DFT results

| Formula | System | Theory | Remark | E_ads − E_ads(clean surface), positive if weaker [eV] |
|---|---|---|---|---|
| CH3CHI on the Ru(0001) surface at a p-cymene precoverage of 0.6 molecules nm⁻² | 1.59 nm² cell, cymene: p-cymene | r²SCAN+rVV10//rev-vdW-DF2 | the same calculation in rev-vdW-DF2 missed its lab check on clean surfaces; the clean surface's cell may differ in width | 0.11 |